First-principles data

GGA-PBEsol run on LaSbO4 (space group Pbcn, #60), (100) face, 8.1 Å thick film finished: mean NN distance = 2.022 Å, vertical distance between the film's topmost and bottommost nuclei = 7.575 Å, minimum distance between any two atoms = 1.937 Å